Simulation summary

With HSE12, we obtain for YCuTeS (space group Cm, No. 8) a cell volume per atom of 24.4 Å³ per atom.
Calculations on SnGeTe2 (space group Cm, No. 8) with DFT (PBEsol) yield a cell volume per atom of 28.4 Å³ per atom.
Calculations on Ta3CN2 (space group Cm) with DFT (PBEsol) yield an E_f of -1.01 eV atom⁻¹.
Calculations on LaSnSbO6 (space group P312) with vdW-DF-cx yield a calculated energy band gap of 2.74 eV.
Calculations on Ba3Br5Cl (space group Amm2, No. 38) with r2SCAN+D3(BJ)-ATM (remark: doubtful) yield a directionally averaged hole effective mass (harmonic mean) of 1.318 mₑ.
With hybrid DFT (HSE06), we obtain for HfTa2N (space group P4/nmm, No. 129) a bulk elastic modulus of 229 GPa.
Calculations on RbBiSeTe (space group R3m, No. 160) with MACE-MPA-0 (machine-learned potential) yield a cell volume per atom of 36.6 Å³ per atom.
With DFT (r2SCAN), we obtain for CuAl5 (space group C2/m, No. 12) a D(E) averaged from about 0.2 eV below to about 0.2 eV above EF of 0.374 states/eV per atom and an orientationally averaged ρλ figure of merit of 6.570 10⁻¹⁶ Ω m².
With MACE-MPA-0 (machine-learned potential), we obtain for Ti2Se3 (space group R-3c, No. 167) (+0.5% biaxial strain in the (0001) plane) (remark: without LO-TO splitting) a highest Γ-point phonon frequency of 201 cm^-1.
With r2SCAN+SOC, we obtain for Zn2ScPd3 (space group P4/mmm, No. 123) (on the lattice of Mg2ScPd3) a D(E) averaged from about 0.2 eV below to about 0.2 eV above EF of 0.423 states/eV per atom.
Calculations on BaSrZn2SiSn (space group P3m1, No. 156) with DFT (r2SCAN) (remark: doubtful) yield a ħω_p (directional average) of 2.057 eV, a Drude plasma frequency for light polarized in the basal plane of 2.444 eV, a bare c-axis plasma frequency ωp,c of 0.867 eV and a ρ0λ along c of 180.0 10⁻¹⁶ Ω m².
Calculations on NbMnRuIr (space group F-43m) (+1% biaxial strain in the (111) plane, other dimensions held) with DFT (PBEsol) yield a D(E) averaged from about 0.2 eV below to about 0.2 eV above EF of 0.382 states/eV per atom, a ⟨vF⟩ of 4.072 10⁵ m/s, a spin polarisation in the vicinity of the Fermi level of 28.22 %, a largest single-site spin moment (m_max) of 3.729 μ_B, an E_strain of 5.138 meV per atom and a mean in-plane normal stress in the tension-positive convention of 5.503 GPa.
Calculations on Pt2CuAl (space group P4mm, No. 99) with DFT (LDA) yield a D(E) averaged from about 0.2 eV below to about 0.2 eV above EF of 0.349 states/eV per atom and a ⟨vF⟩ of 5.215 10⁵ m/s.
With DFT (LDA), we obtain for InGa2Al3P6 (space group P3m1, No. 156) (remark: doubtful) an average electron effective mass of 0.19 mₑ.
With DFT (r2SCAN), we obtain for Ba4ClF7 (space group Pm, No. 6) (remark: without LO-TO splitting) a highest Γ-point phonon frequency of 339 cm^-1.
Calculations on In3Al2P5 (space group I-4m2, No. 119) (+2% biaxial strain in the (001) plane) with GFN1-xTB (tight binding) yield an E_strain of 4.537 meV per atom and a mean in-plane normal stress in the tension-positive convention of 1.483 GPa.